Simulation summary

According to HSE06, interstitial F next to interstitial H in wurtzite GaN in P63mc (charge +1, spin 1/2, about C1 symmetry, nucleus: Ga with 4 N at 1.93 to 1.96 Å, 4.32 Å from the atom with the most spin) (remark: a lower, rearranged state exists) has a ⁶⁹Ga quadrupolar coupling constant C_Q of -6.82 MHz, a quadrupolar asymmetry parameter η_Q of 0.07, a ∫(ρ↑ − ρ↓) dV over the atom's Voronoi cell of 0.007 electrons, a local s-channel spin population (PAW-sphere projection) of 0.001 electrons, a p-projected spin magnetization within the atom's PAW sphere of 0.006 electrons and a d-orbital spin population in the atom's PAW sphere of 0.002 electrons.
At the HSE06 level, a pair made of a native O interstitial and Si substituting for Ga (Oᵢ–Si_Ga) in monoclinic gallium oxide (charge 0, spin 1/2, on the Ga site with 4 O at a mean 1.84 Å, about C1 symmetry, nucleus: Ga with 6 O at 1.93 to 2.10 Å, 2.49 Å from the atom with the most spin) (remark: this charge is never the stable one) shows a ⁶⁹Ga quadrupolar coupling constant C_Q of 21.0 MHz, a quadrupolar asymmetry parameter η_Q of 0.45, a ∫(ρ↑ − ρ↓) dV over the atom's Voronoi cell of -0.007 electrons, a local s-channel spin population (PAW-sphere projection) of -0.002 electrons, a p-projected spin magnetization within the atom's PAW sphere of -0.004 electrons and a d-orbital spin population in the atom's PAW sphere of -0.001 electrons.